Computed values

Task: estimate the ωB97M-V//ωB97X-D3(BJ) result for the gas-phase ion-pair formation e⁻ + Si(CH2SiMe3)F3 → SiF3⁻ + CH2SiMe3⁺ (rearranged) + e⁻ (remark: not checked against measurements).
Answer: thermochemical threshold energy at 0 K 8.30 eV